Compound	Space group	Case	Method	Remark	Result
a-HfO2 functionalized with OH at 6.7 groups/nm²	-	N atom (bonded to 2 C and Hf, and to Hf of the surface) of intact adsorbed Hf(NMe2)4, coverage 0.84 per nm²	PBEsol ΔSCF on r2SCAN+rVV10 geometries	not checked against measurements; one small patch, and a learned potential made the glass; at best metastable, as a reacted form is lower; a bond of the surface opens	core-level shift (CLS) of N 1s referenced to the N atom with 2 C and one Hf as nearest neighbors in an isolated Hf(NMe2)4 molecule -0.15 eV
SiO2 on Si3N4 (model 2)	-	N atom (bonded to 3 Si at 1.74 to 1.79 Å; 2.7 Å into the amorphous Si3N4 from the interface) in a stack	HSE06 ΔSCF	atoms' shifts narrowly missed their lab check; one small model of the interface	ΔE_B(N 1s) referenced to the average line position inside the a-Si3N4 layer 0.22 eV
Al2O3-on-Al0.25Ga0.75N heterostructure with (0001) substrate orientation	-	N atom (bonded to 1 Al at 1.87 Å and 3 Ga at 1.94 to 1.97 Å; 3.3 Å from the defect's centre; 6.1 Å into the Al0.25Ga0.75N from the interface at the N face (000-1) of Al0.25Ga0.75N) at an N vacancy (charge 0; spin moment 1 μB; 6.1 Å into the Al0.25Ga0.75N from the interface at the N face (000-1) of Al0.25Ga0.75N) in a stack	r2SCAN ΔSCF on HSE06 geometries	atoms' shifts narrowly missed their lab check; one small model of the interface; the glass has partly ordered; the mean of any spin-split line	defect-induced shift in the N 1s binding energy of the same atom -0.29 eV
low-cristobalite SiO2 (101) facet terminated by single silanols at 4.9/nm²	-	N atom (in H2MgN; bonded to 2 H and Mg) of the adsorbed product of the step O-Mg(C5H5)* + NH3 → O-Mg(NH2)* + CpH (earlier: MgCp2 binds at O-H and loses Cp as CpH), coverage 0.61 per nm²	r2SCAN ΔSCF on r2SCAN+rVV10 geometries	not checked against measurements; the product may have lower forms	ΔE_B(N 1s) relative to N bound to 3 H in NH3(g) -3.18 eV; initial-state contribution to the nitrogen 1s chemical shift from nitrogen with 3 bonded hydrogen neighbours in NH3 vapour -1.47 eV; final-state relaxation contribution to the N 1s chemical shift from nitrogen bonded to 3 hydrogen atoms in the free NH3 molecule -1.71 eV
Ru(0001), with a quarter layer of O in hcp hollows (2×2)	-	N atom (bonded to 3 C, and to Ru of the surface) of intact adsorbed NMe3, coverage 0.99 per nm²	r2SCAN ΔSCF on r2SCAN+rVV10 geometries	not checked against measurements	core-level N 1s binding-energy shift (relative to N bonded to 3 C in gaseous NMe3, after adding the adsorbate-free surface's work function) 0.21 eV; initial-state part of the N 1s shift (relative to N bonded to 3 C in gaseous NMe3, after adding the adsorbate-free surface's work function) 2.88 eV; final-state (screening) part of the N 1s shift (relative to N bonded to 3 C in gaseous NMe3, after adding the adsorbate-free surface's work function) -2.67 eV
wurtzite aluminum nitride	P63mc	substitutional cadmium impurity at the aluminum site, charge -1, atom: N with 3 Al at 1.83 to 1.84 Å and 1 Cd at 2.17 Å, 2.2 Å from the defect	HSE06 ΔSCF on r2SCAN geometries	such values missed their lab check	N 1s core-level shift (CLS) referenced to the ideal bulk crystal -1.18 eV
bare (0001) surface of α-Al2O3	-	N atom (bonded to 2 C and Zr, and to Al of the surface; one of 3 alike) of intact adsorbed Zr(NMe2)4, coverage 0.73 per nm²	PBEsol ΔSCF on r2SCAN+rVV10 geometries	not checked against measurements	N 1s binding energy shift with respect to N bound to 2 C and one Zr in gas-phase TDMAZr 0.80 eV
clean (110) surface of NiAl	-	N atom (bonded to 2 C and Si, and to Al of the surface; one of 2 alike) of intact adsorbed SiH(NMe2)3, coverage 1.08 per nm²	RPBE ΔSCF on r2SCAN+rVV10 geometries	not checked against measurements; at best metastable, as a reacted form is lower; the hole is probably overscreened in this small cell	shift in nitrogen 1s binding energy from that of nitrogen bonded to 2 C and Si in tris(dimethylamino)silane vapour, on adding the work function of the surface without the adsorbate 0.79 eV
wurtzite gallium nitride	P63mc	interstitial hydrogen atom, charge -1, atom: N with 4 Ga at 1.91 to 1.97 Å, 2.4 Å from the defect	r2SCAN ΔSCF	such values missed their lab check	N 1s core-level shift (CLS) referenced to the ideal bulk crystal -0.81 eV; initial-state contribution to the N 1s core-level shift relative to the perfect crystal -0.79 eV; final-state term of the N 1s CLS (referenced to the defect-free bulk) -0.02 eV
β-silicon nitride	-	silicon vacancy next to a substitutional germanium impurity at the silicon site, charge -2, on the N site with 3 Si at 1.73 Å, atom: N with 2 Si at 1.62 to 1.63 Å, 1.9 Å from the defect	r2SCAN ΔSCF	such values missed their lab check	ΔE_B(N 1s) relative to the same site in the perfect lattice -3.55 eV; ΔE_B(N 1s) relative to the perfect-crystal N site average -3.44 eV; N 1s BE shift due to initial-state effects, relative to the same lattice site in the pristine bulk -3.36 eV; final-state contribution to the N 1s core-level shift relative to the same site in the perfect crystal -0.19 eV
bare Si(100), with buckled dimers (p(2×2))	-	N atom (in NH2; bonded to 2 H, and to Si of the surface; one of 2 alike) of reacted N2H4 (split into 2 × NH2 (on Si)), coverage 0.85 per nm²	PBEsol ΔSCF on r2SCAN+rVV10 geometries	not checked against measurements; other products may be lower	ΔE_B(N 1s) relative to N coordinated by 2 H and one N in N2H4 gas -2.78 eV
Si3N4-on-GaN heterostructure with (1-100) substrate orientation	-	N atom (bonded to 1 H at 1.02 Å and 2 Si at 1.69 to 1.71 Å; 5.0 Å into the amorphous Si3N4 from the interface) in a stack	r2SCAN ΔSCF on HSE06 geometries	atoms' shifts narrowly missed their lab check; one small model of the interface; includes this model's interface dipole	ΔBE(N 1s) vs. the GaN interior mean 0.16 eV
bare CoSi2(111), ending in a Si-Co-Si trilayer	-	N atom (bonded to 2 C and Sn) of intact adsorbed Sn(NMe2)4, coverage 0.91 per nm²	PBEsol ΔSCF on r2SCAN+rVV10 geometries	not checked against measurements; partly dissociated, with a bond stretched by over 18%; at best metastable, as a reacted form is lower; the hole is probably overscreened in this small cell; a charge-transfer final state, so the main line may lie higher	N 1s binding energy shift with respect to N bound to 2 C and one Sn in gas-phase TDMASn after adding the work function of the adsorbate-free surface -0.02 eV
clean Cu(111)	-	N atom (bonded to H and 2 C) of intact adsorbed imidazole, coverage 1.14 per nm²	RPBE ΔSCF on r2SCAN+rVV10 geometries	not checked against measurements; the hole is probably overscreened in this small cell; a charge-transfer final state, so the main line may lie higher	core-level N 1s binding-energy shift (relative to N bonded to H and 2 C in gaseous imidazole, after adding the adsorbate-free surface's work function) -0.40 eV
diamond-cubic germanium	Fd-3m	substitutional tin next to substitutional nitrogen, at the measured lattice, charge -1, atom: N with 2 Ge at 1.91 Å and 1 Sn at 2.14 Å, part of the defect	r2SCAN ΔSCF	such values missed their lab check; one k-point can split like atoms by about 0.3 eV	N 1s BE shift referenced to the nitrogen-on-germanium defect with charge -1 -0.34 eV; initial-state component of the N 1s XPS chemical shift, referenced to nitrogen substituting for germanium in the -1 charge state -0.30 eV; final-state contribution to the N 1s core-level shift relative to N on the Ge site in charge state -1 -0.04 eV
2H-molybdenum disulfide	-	substitutional oxygen impurity at the sulfur site next to a substitutional nitrogen impurity at the sulfur site, 2H polytype, at the measured lattice, charge -1, atom: N with 3 Mo at 2.02 Å and 1 O at 2.39 Å, part of the defect	r2SCAN ΔSCF	such values missed their lab check	N 1s BE shift referenced to the nitrogen-on-sulfur defect with charge -1 -0.07 eV; initial-state component of the N 1s XPS chemical shift, referenced to nitrogen substituting for sulfur in the -1 charge state -0.11 eV; final-state contribution to the N 1s core-level shift relative to N on the S site in charge state -1 0.04 eV